{"compound": "MgCd16Be7O24", "space_group": "Pm", "method": "r²SCANh", "magnetic moment [Bohr magnetons per atom]": 0.00}
{"compound": "PrY3Bi8Ta4O28", "space_group": "P2/m", "method": "r²SCAN", "remark": "4f moments left out", "magnetic moment [Bohr magnetons per atom]": 0.00}
{"compound": "Sc2Ni2Si", "space_group": "Immm", "method": "GGA-PBEsol", "magnetic moment [Bohr magnetons per atom]": 0.00}
{"compound": "Hf8GeTe7Se32", "space_group": "C2/m", "method": "LDA", "magnetic moment [Bohr magnetons per atom]": 0.00}
{"compound": "AlIrO4", "space_group": "P21/c", "method": "r²SCAN", "magnetic moment [Bohr magnetons per atom]": 0.00}
{"compound": "Ca8Zn7BeO16", "space_group": "Cm", "method": "r²SCANh", "magnetic moment [Bohr magnetons per atom]": 0.00}
{"compound": "La27MgIr17", "space_group": "P1", "method": "r²SCAN", "remark": "the magnetic order is undecided", "magnetic moment [Bohr magnetons per atom]": 0.03}
{"compound": "LaTiO2N", "space_group": "I212121", "method": "r²SCAN", "magnetic moment [Bohr magnetons per atom]": 0.00}
{"compound": "Rb2Ag2HfS4", "space_group": "C222", "method": "r²SCAN+rVV10", "magnetic moment [Bohr magnetons per atom]": 0.00}
{"compound": "NaFe3O5", "space_group": "Pnnm", "method": "r²SCAN+U", "magnetic moment [Bohr magnetons per atom]": 0.00}
{"compound": "pyrophanite (MnTiO3)", "space_group": "R-3", "method": "r²SCAN", "magnetic moment [Bohr magnetons per atom]": 0.00}
{"compound": "LaZrPt", "space_group": "P4/nmm", "method": "r²SCAN", "magnetic moment [Bohr magnetons per atom]": 0.00}